Calculations on the (001) surface of scandium digermanide (space group Cmcm, orthorhombic) (3.8 Å film) with HSE06 yield a workfunction of 3.73 eV.